Simulation summary

crystal  symmetry  case  theory  average volume per atom [Å³ per atom]
PdAuSn8  C222, #21  +3% [010] uniaxial strain  DFT (LDA)  23.8